{"compound": "cubic gallium arsenide", "system": "aluminum in an interstitial position, charge +1, no free-carrier scattering, 1e20 defects/cm³", "method": "HSE06 (partly with r2SCAN force constants) + T-matrix and Boltzmann transport", "remark": "the same calculation in r2SCAN missed its lab check on dopants that give free carriers; the defect's scattering is probably a little low", "phonon thermal conductivity degradation (T = 300 K) [%]": 46, "defect-induced thermal resistivity at 300 K [m K/kW]": 19}
{"compound": "MgO (magnesium oxide)", "space_group": "No. 225", "system": "gadolinium replacing magnesium, charge +1, no free-carrier scattering, 1e20 defects/cm³", "method": "PBEsol (partly with r2SCAN force constants) + T-matrix and Boltzmann transport", "remark": "the same calculation in r2SCAN missed its lab check on dopants that give free carriers; the defect's scattering is probably a little low", "phonon thermal conductivity degradation (T = 300 K) [%]": 34, "defect-induced thermal resistivity at 300 K [m K/kW]": 9.5}
{"compound": "wurtzite AlN", "space_group": "P63mc", "system": "Mn on Al's site, neutral, 4 unpaired electrons, 1e20 defects/cm³, averaged over directions", "method": "PBEsol (partly with r2SCAN force constants) + T-matrix and Boltzmann transport", "remark": "the same calculation in r2SCAN missed its lab check; leaves out scattering by the defect's spin or reorientation; sensitive to a small gap between the defect's levels", "phonon thermal conductivity degradation (T = 300 K) [%]": 60, "defect-induced thermal resistivity at 300 K [m K/kW]": 4.8}
{"compound": "zinc-blende AlAs", "space_group": "F-43m", "system": "Se on As's site, charge +1, no free-carrier scattering, 1e20 defects/cm³", "method": "HSE06 (partly with r2SCAN force constants) + T-matrix and Boltzmann transport", "remark": "the same calculation in r2SCAN missed its lab check on dopants that give free carriers; the defect's scattering is probably a little low; the change in the bonds probably reaches beyond the atoms calculated", "phonon thermal conductivity degradation (T = 300 K) [%]": 12, "defect-induced thermal resistivity at 300 K [m K/kW]": 1.4}
{"compound": "3C-silicon carbide", "system": "fluorine in an interstitial position, charge +1, no free-carrier scattering, 1e20 defects/cm³", "method": "r2SCAN + T-matrix and Boltzmann transport", "remark": "this method missed its lab check on dopants that give free carriers; the defect's scattering is probably a little low; may not be converged in the phonon mesh; rough, as an atom is too loosely held to be harmonic", "phonon thermal conductivity degradation (T = 300 K) [%]": 39, "defect-induced thermal resistivity at 300 K [m K/kW]": 1.3}
{"compound": "corundum (alumina)", "system": "germanium replacing aluminum, charge -1, no free-carrier scattering, 1e20 defects/cm³, averaged over directions", "method": "PBEsol (partly with r2SCAN force constants) + T-matrix and Boltzmann transport", "remark": "the same calculation in r2SCAN missed its lab check on dopants that give free carriers; the defect's scattering is probably a little low", "phonon thermal conductivity degradation (T = 300 K) [%]": 27, "defect-induced thermal resistivity at 300 K [m K/kW]": 10}
{"compound": "β-gallium oxide", "system": "oxygen monovacancy (V_O), threefold (two tetrahedral Ga neighbors) O site, charge +2, no free-carrier scattering, 1e20 defects/cm³, averaged over directions", "method": "HSE06 (partly with r2SCAN force constants) + T-matrix and Boltzmann transport", "remark": "the same calculation in r2SCAN missed its lab check on dopants that give free carriers; the defect's scattering is probably a little low; probably a little high, from the phonon mesh; a lower structure may have been missed; this charge state may not be the stable one", "phonon thermal conductivity degradation (T = 300 K) [%]": 25, "defect-induced thermal resistivity at 300 K [m K/kW]": 20}
{"compound": "BN", "space_group": "F-43m", "system": "interstitial Al, charge +3, no free-carrier scattering, 1e20 defects/cm³", "method": "r2SCAN + T-matrix and Boltzmann transport", "remark": "this method missed its lab check on dopants that give free carriers; the defect's scattering is probably a little low", "phonon thermal conductivity degradation (T = 300 K) [%]": 65, "defect-induced thermal resistivity at 300 K [m K/kW]": 2.2}